DFT results

At the PBEsol level, rhombohedral Sc₂SeP [R3̄m, No. 166] shows a volume per atom of 19 A^3/atom. At the PET-MAD-S 1.6 (machine-learned potential) level, tetragonal ordered In₀.₄Ga₀.₆As₀.₈P₀.₂ [I4̄m2, No. 119] shows an E_form of -0.4 eV per atom. According to r²SCAN, KN3 [R-3m] has an average electron effective mass of 1.04 m0. According to PBEsol, SnHfO3 [R3m] has an average electron effective mass of 0.38 m0. According to r²SCAN, monoclinic ordered Cd₀.₂Mg₀.₄Zn₀.₄S₀.₄Te₀.₆ [Cm, No. 8] has an average bond length from Zn to its 4 closest atoms of 2.527 angstrom and an average bond length from Mg to its 4 closest atoms of 2.685 angstrom. According to r²SCAN, 10H-ZnS [P63mc] (-1.6% biaxial strain in the (0001) plane) has a theoretical band-gap energy of 2.7 eV. When unstrained ZnS (β (cubic)) is measured, the band gap is 3.6 eV (direct). According to LDA, orthorhombic VMoPt₄ [Pmmm, No. 47] has a near-Fermi-level density of states (DOS, window half-width ≈ 0.4 eV) of 0.674 states/eV per atom. At the r²SCAN+D3(BJ) level, F [Cmce] (at 3 GPa) shows a volume per atom of 11 A^3/atom. At the PBEsol level, trigonal PbRuTeO₆ [P312, No. 149] (+1% equibiaxial strain in (0001)) shows a lowest optical phonon frequency at Γ (imaginary shown as negative) of 78.70 cm^-1. At the r²SCAN level, tetragonal FrNa₂AsO₄ [I4̄2m, No. 121] shows a theoretical density of 4.883 g/cc, an avg. NN distance r_NN of 2.041 angstrom, an a of 5.922 angstrom and a cell parameter along the c axis of 7.911 angstrom. According to HSE06, BaSr2SnN [P4/mmm] has an elastic modulus C33 of 53.26 GPa, an elastic modulus C44 of 28.77 GPa, a Hill-averaged Poisson ratio of 0.236, a longitudinal sound speed in the polycrystalline material of 3.857 km s⁻¹, a transverse wave speed c_T in a polycrystalline solid of 2.268 km s⁻¹ and a θ_D from elastic constants of 239.6 K. At the r²SCAN level, cubic Al₃Si [Pm3̄m, No. 221] (in the Al₃Ge lattice) shows a resistivity ρ at 300 K of 8 uOhm cm. According to BEEF-vdW, triclinic AsSe₃S₂F [P1, No. 1] (remark: doubtful: it relaxed to a cell whose proportions differ from the given one's by over 8%) has a volume per atom of 30 A^3/atom. According to PBEsol, monoclinic ZnY₄Se₇ [Cm, No. 8] has a volume per atom of 24 A^3/atom. According to LDA, tetragonal Sr₂CaGaN₃ [P4/mmm, No. 123] (+5.4% shear, axes [110] and [001]) has a lowest optical phonon frequency at Γ (imaginary shown as negative) of 64.82 cm^-1. According to PBEsol, Sb2GeS [I-42d] (remark: without LO-TO splitting) has an ω_max(Γ) of 193 cm^-1. According to RPA@PBEsol, CrNiAuPd [Pmmm] (remark: doubtful: it includes the strain energy of another functional's geometry) has an enthalpy of mixing ΔH_mix from the P4/mmm end members CrAu₂Pd and CrNi₂Pd of 11.25 meV per atom. At the r²SCAN level, monoclinic Sr₂SbSnBi [P2₁/m, No. 11] (remark: without LO-TO splitting) shows an ω_max(Γ) of 156 cm^-1. At the r²SCAN level, orthorhombic Ga₂AlSb₃ [C222₁, No. 20] shows a lowest optical phonon frequency at Γ (imaginary shown as negative) of 57.69 cm^-1, a mean phonon thermal conductivity κ_ph at a temperature of 300 K of 37.74 W m⁻¹ K⁻¹ and an average κ_L at 300 K (isotopically pure) of 38.46 W m⁻¹ K⁻¹. According to r²SCAN+D4, orthorhombic NaAuS [Cmcm, No. 63] has an average electron effective mass of 0.46 m0. According to PET-OMat-S (machine-learned potential), L12 CrPt₃ (+2.25% biaxial strain parallel to (110), zero out-of-plane strain) has an E_strain of 21.00 meV per atom and a mean in-plane stress σ_∥ (positive = tensile) of 9.348 GPa. At the HSE06+BSE level, rhombohedral SrIn₂SnO₆ [R3, No. 146] (in the CaIn₂SnO₆ lattice) shows a 589 nm refractive index with excitonic contributions included of 2.073. At the r²SCAN level, trigonal Pt₃S₄Se₂ [P3m1, No. 156] (remark: doubtful: it includes the strain energy of another functional's geometry) shows an E_form of -0.5 eV per atom. According to r²SCAN, trigonal CaAl₂C₂ [P3̄m1, No. 164] (-1.2% equibiaxial strain in (0001)) has an E_strain of 4.414 meV per atom and a mean in-plane stress σ_∥ (positive = tensile) of -4.530 GPa. At the PET-OMat-S (machine-learned potential) level, ZrNb3C4 [Pmmm] shows a lowest optical phonon frequency at Γ (imaginary shown as negative) of 92.10 cm^-1. At the PBEsol level, monoclinic TiTaNb₂W₄ [C2/m, No. 12] shows a near-Fermi-level density of states (DOS, window half-width ≈ 0.2 eV) of 0.975 states/eV per atom, an isotropic shear modulus μ (Hill approximation) of 69.02 GPa, a VRH Young's modulus of 189.1 GPa, a Hill-averaged Poisson ratio of 0.370, a longitudinal sound speed in the polycrystalline material of 4.765 km s⁻¹ and a transverse wave speed c_T in a polycrystalline solid of 2.167 km s⁻¹. According to r²SCAN, CrAu2 [P63/mmc] (remark: not the ground state) has a near-Fermi-level density of states (DOS, window half-width ≈ 0.2 eV) of 0.519 states/eV per atom, a spin polarization near the Fermi level of 26.76 % and a highest spin magnetic moment among all atomic sites of 3.945 μB. According to r²SCAN, Al2AsSbO8 [Cmmm] has an E_form of -2.2 eV per atom. According to PBEsol, tetragonal Nb₆TaZn [I4/mmm, No. 139] has an elastic modulus C33 of 236.8 GPa, an elastic modulus C44 of 26.67 GPa, a Hill-averaged Poisson ratio of 0.399, a longitudinal sound speed in the polycrystalline material of 4.828 km s⁻¹, a transverse wave speed c_T in a polycrystalline solid of 1.977 km s⁻¹ and a θ_D from elastic constants of 258.1 K. At the PBEsol level, MgPt2Zn2Ga2 [R-3m] shows an elastic modulus C33 of 199.8 GPa, an elastic modulus C44 of 24.86 GPa, a Hill-averaged Poisson ratio of 0.358, a longitudinal sound speed in the polycrystalline material of 4.153 km s⁻¹, a transverse wave speed c_T in a polycrystalline solid of 1.954 km s⁻¹ and a θ_D from elastic constants of 261.5 K. According to HSE06, rhombohedral CaFe₂HfO₆ [R3, No. 146] (remark: not the ground state) has a volume per atom of 12 A^3/atom. According to LAK, rhombohedral VMo₂N₃ [R32, No. 155] has a theoretical band-gap energy of 0.0 eV.